compound & symmetry & system & functional & remark & result \\
\hline
AgBi2InS5 & Cmc21 & Pb on Bi's site, site 4a at 0 0.35 0.28 & DFT-HSE06 & - & transition level above valence band (+1/-1) 0.13 eV; transition level below conduction band (+1/-1) 1.73 eV \\
Sr3CaHf4O12 & Pm & O vacancy, site 1b at 0.07 0.5 0.51 & DD-RSH-CAM & further charges may be stable & transition level above valence band (+2/+1) 4.46 eV; transition level below conduction band (+2/+1) 2.84 eV; transition level above valence band (+1/0) 5.41 eV; transition level below conduction band (+1/0) 1.89 eV \\
monoclinic Cd2K3SbO6 & C2/m & V_Sb & DFT-HSE06 & - & transition level above valence band (-4/-5) 3.00 eV; transition level below conduction band (-4/-5) 0.33 eV \\
monoclinic WSrBa2O6 & C2/m & La_Sr & r2SCAN with HSE06 band edges & further charges may be stable & transition level above valence band (+1/0) 3.93 eV; transition level below conduction band (+1/0) 0.37 eV \\